We ran r2SCAN on AuHgPd in P4mm, tetragonal and found that its V/N is 17.6 Å3/atom.
We ran HSE06 on CdKN3O6 in R3, rhombohedral and found that its calculated E_g (direct) is 4.14 eV.
We ran PBE on CaPb in Pm-3m, cubic and found that its density is 6.65 g/cc, its signed distance to the hull of all other phases (positive above) is 8 meV atom⁻¹, its cohesive energy per atom is 2.94 eV per atom and its density of states at the Fermi level is 0.51 per eV per atom.
When Cl7H4O2P3 in P1, triclinic is calculated with r²SCAN+D4, the enthalpy of formation is -0.85 eV per atom.
When Cs3AgCl4 in C2 is calculated with r²SCAN+rVV10, the density is 4.27 g/cc, the signed distance to the hull of all other phases (positive above) is 19 meV atom⁻¹ and the cohesive energy per atom is 3.25 eV per atom.
We ran PBE on As2Gd2Sc in P4/mbm, tetragonal and found that its enthalpy of formation is -1.21 eV per atom.
When tetragonal scheelite bismuth vanadium tetraoxide in I41/a, tetragonal is calculated with evGW0, the calculated energy band gap is 3.81 eV.
We ran PBEsol against the same mixture on GaInO4Sr in Pnma, orthorhombic (compare: mixture) and found that its energy above the competing phase assemblage at the GGA-PBEsol level is 9 meV atom⁻¹.